Q: What does ωB97X-D3(BJ) give for the gas-phase ligand exchange TiCpCl3 + AlCl3 → TiCl4 + AlCpCl2?
A: The interatomic distance R(Ti-Cl) of the newly created bond in the first product is 2.16 Å, the Mayer bond order (MBO) of the newly formed Ti–Cl bond in the first product is 1.20, the net atomic charge of Ti in the first product by Hirshfeld partitioning is 0.42 e, the length of the new aluminum–carbon bond in the second reaction product is 2.19 Å, the Mayer bond order of the new Al-C bond in the second product is 2.18 and the Hirshfeld charge of the aluminum atom in the second product is 0.46 e.

Task: estimate the ωB97X-D3(BJ) result for the gas-phase ligand exchange Ti(CH3)Cl3 + BCl3 → TiCl4 + BCl2CH3.
Answer: interatomic distance R(Ti-Cl) of the newly created bond in the first product 2.16 Å, Mayer bond order (MBO) of the newly formed Ti–Cl bond in the first product 1.20, net atomic charge of Ti in the first product by Hirshfeld partitioning 0.42 e, length of the new boron–carbon bond in the second reaction product 1.56 Å, Mayer bond order of the new B-C bond in the second product 1.21 and Hirshfeld charge of the boron atom in the second product 0.18 e

Task: estimate the ωB97X-D3(BJ) result for the entrance-channel complex of the gas-phase Ti(CH₃)(NH₂)Cl₂ + NH₃ → Ti(CH₃)(NH₂)₂Cl + HCl protolysis (spin singlet).
Answer: Ti–Cl distance (bond broken in the reaction) 2.26 Å, Mayer bond index of the Ti-Cl bond that the reaction cleaves 0.98, H–N distance (bond broken in the reaction) 1.02 Å, Mayer bond index of the H-N bond that the reaction cleaves 0.96, r_Ti–N (bond formed during the reaction) 2.31 Å and Mayer bond order of the new Ti–N bond made by the reaction 0.35